Formula; Space group; System; Theory; Remark; Result
Cs2BaCd2Se4; C2/m, #12; +3.6% [100] uniaxial strain, lateral dimensions fixed; r²SCAN; -; "energy relative to the unstrained cell 5.850 meV/atom; uniaxial stress, positive in tension 1.385 GPa"
RbBa2TaO5; Immm, #71; biaxial ε∥ = +1.6%, (010) plane; GGA-PBEsol; -; "energy relative to the unstrained cell 5.621 meV/atom; mean in-plane stress, positive in tension 3.165 GPa"
SrRu2O6; P-31m, #162; biaxial ε∥ = +1.6%, (10-10) plane; HISS; doubtful: the cells may differ in a second way, such as a distortion that only some of them made, so their differences needn't come from the stated change; "energy relative to the unstrained cell -52.26 meV/atom; mean in-plane stress, positive in tension 0.335 GPa"
Al3BP3As; Pmm2, #25; biaxial ε∥ = -0.5%, (001) plane; GGA-PBEsol; -; "energy relative to the unstrained cell 0.456 meV/atom; mean in-plane stress, positive in tension -0.766 GPa"
Hf2GaN; P63/mmc, #194; +1.5% axial strain in the [1-100] direction; GGA-PBEsol; -; "energy relative to the unstrained cell 2.642 meV/atom; uniaxial stress, positive in tension 3.730 GPa"
Mg2AgInSe4; I-42m, #121; biaxial ε∥ = +0.75%, (100) plane; GGA-PBEsol; -; "energy relative to the unstrained cell 0.361 meV/atom; mean in-plane stress, positive in tension 0.288 GPa"
β-gallium monoselenide; -; -0.75% axial strain in the [1-100] direction; r2SCAN+D3(BJ); -; "energy relative to the unstrained cell 0.413 meV/atom; uniaxial stress, positive in tension -0.724 GPa"
Ba2BiTaO6; C2/m; +2% biaxial strain in the (100) plane; GGA-PBEsol; -; "energy relative to the unstrained cell 10.43 meV/atom; mean in-plane stress, positive in tension 5.201 GPa"